At the LAK on r²SCAN geometries level, a Ga atom (bonded to 4 O; 3.41 Å from the defect) at interstitial H (charge -1; as H on metal; nearest metals In at 1.9 Å, In at 2.0 Å, Ga at 3.2 Å, Ga at 3.3 Å and Ga at 3.4 Å) in amorphous InGaZnO4 (a-InGaZnO4) (remark: such values missed their lab check; a learned potential made the glass; usually not the lowest form at this charge; includes a lasting rearrangement of the glass) shows a C_Q (e²qQ/h) of ⁷¹Ga of 22.9 MHz.
At the r2SCAN level, a Ga atom (bonded to 5 O; 3.75 Å from the defect) at an O vacancy holding one H (charge +1; as H on metal; the missing O was bonded to 3 Ga; nearest metals Ga at 1.8 Å, Ga at 2.0 Å, Ga at 2.3 Å, Ga at 3.1 Å and Ga at 3.2 Å) in amorphous Ga2O3 (remark: such values missed their lab check; a learned potential made the glass; the sign means little, as η is near 1) shows a C_Q (e²qQ/h) of ⁷¹Ga of 19.7 MHz and an electric field gradient asymmetry parameter of 0.92.